Simulation summary

1. SnGeSb4Te8 (space group P2/m): PBE (remark: doubtful: the cells may differ in a second way, such as a distortion that only some of them made, so their differences needn't come from the stated change) energy of mixing from GeSb2Te4 and SnSb2Te4 in the R-3m structure 1.009 meV/atom